DFT results

amorphous InGaZnO4 cooled from the melt at 3 K/ps, O atom (bonded to 3 In and 1 Zn; 2.85 Å from the defect) at an O vacancy holding one H (charge +1; as H on metal; the missing O was bonded to 3 In; nearest metals In at 2.1 Å, In at 2.1 Å, In at 2.2 Å, Zn at 2.9 Å and Ga at 3.4 Å) | r2SCAN meta-GGA (remark: such values missed their lab check; a learned potential made the glass) | C_Q(¹⁷O): -3.00 MHz | quadrupole asymmetry parameter η: 0.33
amorphous indium gallium zinc oxide with an atomic ratio of In:Ga:Zn = 4:2:3, O atom (bonded to 3 In; 2.77 Å from the defect) at an O vacancy (charge 0; the missing O was bonded to 2 In and 2 Ga; nearest metals Ga at 1.5 Å, Ga at 1.9 Å, In at 2.4 Å, In at 2.5 Å and Zn at 3.5 Å) | r2SCAN meta-GGA (remark: such values missed their lab check; a learned potential made the glass; it may ionize in a larger cell) | C_Q(¹⁷O): 4.66 MHz | quadrupole asymmetry parameter η: 0.05
amorphous In-Ga-Zn oxide (In:Ga:Zn = 4:1:1), O atom (bonded to 2 Ga and 1 Zn; to 1 In, 2 Ga and 1 Zn without the defect; 3.74 Å from the defect) at an O vacancy (charge +2; the missing O was bonded to 2 In and 1 Ga; nearest metals In at 2.1 Å, In at 2.2 Å, Ga at 2.2 Å, In at 3.2 Å and In at 3.9 Å) | HSE06 on r2SCAN geometries (remark: such values missed their lab check; a learned potential made the glass) | C_Q(¹⁷O): 4.91 MHz